First-principles data

According to HSE06, the point defect S_O (site 3 of 7) in potassium dimolybdate (K2Mo2O7) (P-1, triclinic) (1 in every 28 substituted) has a calculated largest spacing between adjacent energy levels near the Fermi level of 3.553 eV and a calculated HOMO-LUMO gap of 3.553 eV. According to HISS, Sn2CaO3 (Pnma, orthorhombic) has a calculated electronic band gap of 2.49 eV. According to r2SCAN, BiAgSr (110) (F-43m, cubic) (10.0 Å slab) has a surface energy σ of 0.56 J/m². At the OFR2 level, H substituting for N (next to 5 Sc and 1 Ti) in Sc3TiN4 (Cmmm) (1 in 16) shows an electronic DOS in a window of about ±0.4 eV centered on the Fermi energy of 0.241 states/eV per atom. According to PBEsol, the point defect O_i (q = 0) in triiron aluminide (Fe3Al) (Fm-3m, cubic) (32 atoms per supercell) has an electronic DOS in a window of about ±0.4 eV centered on the Fermi energy of 0.943 states/eV per atom, a spin polarization ratio near the Fermi energy of -14.29 %, a net spin magnetisation per cell of 46.26 Bohr magnetons and a maximum local spin moment of 2.422 Bohr magnetons. At the r2SCAN+rVV10 level, the point defect Mn_Sc (site 1 of 2) in TiSc2O5 (Cmc21, orthorhombic) (1 in every 12 substituted) shows a substitutional energy of 4.78 eV. According to r2SCAN, Mo2VCsO8 (10-10) (P-3m1, trigonal) (9.8 Å slab) has a surface energy σ of 0.98 J/m². According to rev-vdW-DF2, ZnRe2O8 (P-3m1) (remark: doubtful: the pseudopotential, basis or grid may have caused an error) has a cell volume per atom of 16.1 Å3/atom. According to HSE06, the point defect Sb_Si (next to 6 Ni, 1 Ru and 6 Si) in Ni3RuSi4 (R3, rhombohedral) (1 in every 16 substituted) has an electronic DOS in a window of about ±0.4 eV centered on the Fermi energy of 0.214 states/eV per atom. According to HISS, cubic potassium fluorogermanate (110) (8.7 Å slab) has an E_vac − E_VBM of 11.14 eV. According to PET-OMat-S (machine-learned potential), Al2Co3Ti2 (R3m, rhombohedral) has a wavenumber of the lowest-lying optical phonon at the Brillouin zone centre (negative if imaginary) of 53.64 cm-1. According to r2SCAN+D3(BJ)-ATM, Sn2Pd4MgSr (11-20) (R-3m, rhombohedral) (4.5 Å slab) (remark: doubtful) has an electronic DOS in a window of about ±0.2 eV centered on the Fermi energy of 0.466 states/eV per atom. According to r2SCAN, the (10-10) surface of InBiO2 (P63/mmc) (5.8 Å film) has a calculated electronic band gap of 0.00 eV. According to r2SCAN, the point defect Cd_Sc in ScY2MgC (P4/mmm, tetragonal) (1 in every 6 substituted) has a substitutional energy of 1.03 eV. According to PBEsol, Ga3AlIn6P2As8 (C2, monoclinic) has a mixing enthalpy with respect to Imm2 In3Al2PAs4 and Imm2 In3Ga2PAs4 of 2.293 meV per atom. According to r2SCAN, the point defect Ge_N (next to 3 Zr) in Zr3Si3N8 (R3, rhombohedral) (1 in every 16 substituted) has a cell parameter a of 9.466 Å, a unit-cell edge length c of 6.710 Å, a mean dopant–neighbour distance over the 3 closest atoms of 2.380 Å and a volumetric strain based on volume per atom of 4.800 %. At the N12 level, the (11-20) surface of ZnAlAsS (R3m) (7.8 Å film) (remark: doubtful: it includes the strain energy of another functional's geometry) shows a surface energy σ of 0.50 J/m². At the HISS level, Zr3NO (0001) (R-3, rhombohedral) (20.8 Å slab) shows a calculated electronic band gap of 0.00 eV. According to r2SCAN, the (10-11) surface of TaCo6Si6 (P6/mmm) (7.3 Å film) has a surface energy σ of 2.25 J/m². According to vdW-DF, Ir3Ba2O9 (I23, cubic) (remark: doubtful: it includes the strain energy of another functional's geometry) has a heat of formation of -1.71 eV atom⁻¹. At the LDA level, the point defect Ag_Mg in Bi2CdMgLi2 (P-4m2, tetragonal) (1 in every 4 substituted) (remark: doubtful: it includes the strain energy of another functional's geometry) shows a substitutional energy of 1.22 eV. According to TM, the point defect Na_Si in AlCo2Si2 (P-3m1, trigonal) (16.7% Na substitution) has an electronic DOS in a window of about ±0.4 eV centered on the Fermi energy of 0.577 states/eV per atom. At the MACE-MPA-0 (machine-learned potential) level, Sn3SiO8 (P-4m2, tetragonal) shows a heat of formation of -1.73 eV atom⁻¹. According to r2SCAN+rVV10+SOC, Sb substituting for As (5-fold site) in HfZrGe2As2 (P4mm) (1 in 8) has a substitutional energy of 0.78 eV. At the LDA level, the point defect S_O in niobium monoxide (NbO) (Pm-3m, cubic) (1 in every 12 substituted) shows an electronic DOS in a window of about ±0.4 eV centered on the Fermi energy of 0.432 states/eV per atom. At the HSE06 level, the point defect H_i (q = 0) in Ag8P (I4/mmm, tetragonal) (27 atoms per supercell) shows an electronic DOS in a window of about ±0.4 eV centered on the Fermi energy of 0.240 states/eV per atom. According to r2SCAN, C40 niobium digermanide has an electronic DOS in a window of about ±0.4 eV centered on the Fermi energy of 0.333 states/eV per atom. According to HSE06+D3(BJ), VNb3Se8 (Imm2, orthorhombic) has a maximum local spin moment of 1.729 Bohr magnetons. According to HSE06, the point defect Mn_Pd (q = 0) (site 3 of 5) in GaPd14Mn (P4/mmm, tetragonal) (supercell size: 32 atoms, reference: pure elements) (remark: doubtful: it includes the strain energy of another functional's geometry) has an energy of formation of -1.66 eV. At the SOGGA level, the (010) surface of eta-AuSn4 (Ccce) (11.7 Å film) shows a workfunction of 4.00 eV. At the PBEsol level, HgNaRb2F6 (100) (I4/m, tetragonal) (6.1 Å slab) shows a surface energy σ of 0.29 J/m². According to PBEsol+DMFT, the (10-10) surface of CoPtCu4 (P-3m1) (4.5 Å film) has a calculated electronic band gap of 0.00 eV.